{"formula": "(110)-oriented AlZnCa4 surface", "sg": "P4/mmm", "case": "10.4 Å thick film", "xc": "PBEsol", "surface energy [J/m²]": 0.7}
{"formula": "Mg2PdBi", "sg": "P4/mmm", "case": "(110) surface, 4.6 Å film", "xc": "r2SCAN", "surface energy [J/m²]": 0.7}
{"formula": "(110)-oriented RhV surface", "sg": "P4/mmm", "case": "15.3 Å thick film", "xc": "BEEF-vdW", "remark": "doubtful: it includes the strain energy of another functional's geometry", "surface energy [J/m²]": 2.5}
{"formula": "(010)-oriented KRbSe5 surface", "sg": "Cm", "case": "8.4 Å thick film", "xc": "PBEsol", "surface energy [J/m²]": 0.2}
{"formula": "(100)-oriented SnIn3 surface", "sg": "I4/mmm", "case": "4.7 Å thick film", "xc": "HISS", "remark": "doubtful: it includes the strain energy of another functional's geometry", "surface energy [J/m²]": 0.5}
{"formula": "(101)-oriented γ-ZrH surface", "sg": "P42/mmc", "case": "10.8 Å thick film", "xc": "LDA", "surface energy [J/m²]": 1.8}
{"formula": "(100)-oriented FeMnYGe2 surface", "sg": "I-4m2", "case": "3.9 Å thick film", "xc": "HSE06", "remark": "doubtful: it includes the strain energy of another functional's geometry", "surface energy [J/m²]": 1.5}
{"formula": "(100)-oriented InNb8 surface", "sg": "I4/mmm", "case": "4.9 Å thick film", "xc": "HSE06", "remark": "doubtful: it includes the strain energy of another functional's geometry", "surface energy [J/m²]": 2.7}
{"formula": "(100)-oriented Rh7Nb3 surface", "sg": "C2/m", "case": "6.9 Å thick film", "xc": "HSE06", "remark": "doubtful: it includes the strain energy of another functional's geometry", "surface energy [J/m²]": 2.5}
{"formula": "(10-10)-oriented AlAg5 surface", "sg": "P-3m1", "case": "10.0 Å thick film", "xc": "PBEsol", "surface energy [J/m²]": 1.1}
{"formula": "(100)-oriented MgCaSi2P4 surface", "sg": "I-4", "case": "12.6 Å thick film", "xc": "PBEsol", "surface energy [J/m²]": 0.8}
{"formula": "(110)-oriented CoMoNb2 surface", "sg": "Fm-3m", "case": "6.6 Å thick film", "xc": "HISS", "remark": "doubtful: it includes the strain energy of another functional's geometry", "surface energy [J/m²]": 2.7}